{"compound": "BaMgCoF6", "space_group": "C2/c", "method": "r2SCAN+U", "average spin moment ms per Co site including the moments it induces [Bohr magnetons]": 3}
{"compound": "NaCu2MnCl6", "space_group": "C2/c", "method": "r²SCAN", "average spin moment ms per Mn site including the moments it induces [Bohr magnetons]": 3.99}
{"compound": "Ca2IrN2", "space_group": "I4/mmm", "method": "r²SCAN", "average spin moment ms per Ir site including the moments it induces [Bohr magnetons]": 0.51}
{"compound": "Sr2RhIrO6", "space_group": "C2/m", "method": "r²SCAN", "average spin moment ms per Rh site including the moments it induces [Bohr magnetons]": 0.65, "average spin moment ms per Ir site including the moments it induces [Bohr magnetons]": 1.34}
{"compound": "Ruddlesden-Popper Sr3Cr2O7", "space_group": "I4/mmm", "method": "r²SCAN", "average spin moment ms per Cr site including the moments it induces [Bohr magnetons]": 1.89}
{"compound": "Na3WF8", "space_group": "C2/c", "method": "r2SCAN+U", "average spin moment ms per W site including the moments it induces [Bohr magnetons]": 1}
{"compound": "Ra3Tc2O9", "space_group": "R-3m", "method": "r²SCAN", "average spin moment ms per Tc site including the moments it induces [Bohr magnetons]": 1}
{"compound": "KCoMnCl6", "space_group": "P1", "method": "r2SCAN+U+rVV10", "average spin moment ms per Co site including the moments it induces [Bohr magnetons]": 3, "average spin moment ms per Mn site including the moments it induces [Bohr magnetons]": 4}